First-principles data

With r2SCAN, we obtain for the (001) tetragonal Fe6GeSi surface in No. 123 (terminated by half a plane of FeGe over 2 Fe) a tensile surface stress averaged over directions of 4.2 N/m. Calculations on the (211) A15 Nb3Au surface (terminated by Nb over NbAu) with r2SCAN yield a tensile surface stress averaged over directions of 1.6 N/m. Calculations on the (10-10) hexagonal NdAuSn surface in No. 186 (terminated by half a plane of Nd over AuSn) with r2SCAN yield a tensile surface stress averaged over directions of -0.2 N/m. With r2SCAN, we obtain for the (101) tetragonal Ti2Rh surface in No. 139 (terminated by Ti over Rh) a tensile surface stress averaged over directions of 2.9 N/m. Calculations on the (100) monoclinic ZnGeN2 surface in No. 14 (terminated by Zn over N) with r2SCAN yield a tensile surface stress averaged over directions of -0.4 N/m. With r2SCAN, we obtain for the (001) tetragonal LaScGe surface in No. 139 (terminated by La over Ge) a tensile surface stress averaged over directions of 1.4 N/m. Calculations on the (110) wurtz-stannite Cu2MnSiSe4 surface (terminated by MnSe over CuSe) with r2SCAN yield a tensile surface stress averaged over directions of -0.4 N/m. With r2SCAN, we obtain for the (110) tetragonal Mo4CrSi3 surface in No. 140 (terminated by half a plane of Si over 2 Mo) a tensile surface stress averaged over directions of 3.7 N/m. With r2SCAN, we obtain for the (001) surface of YCuAs2 in P4/nmm (ending in half a plane of As over Y) a tensile surface stress averaged over directions of -0.1 N/m. Calculations on the (001) surface of CaN2 in I4/mmm (ending in N over Ca) with r2SCAN yield a tensile surface stress averaged over directions of 1.4 N/m. With r2SCAN, we obtain for the (001) surface of ZnNi2O3(O2) in C2/m (ending in NiO over O) a tensile surface stress averaged over directions of 1.3 N/m. Calculations on the (0001) rhombohedral Ni3C surface (terminated by half a plane of C over 3 Ni) with r2SCAN yield a tensile surface stress averaged over directions of 2.8 N/m.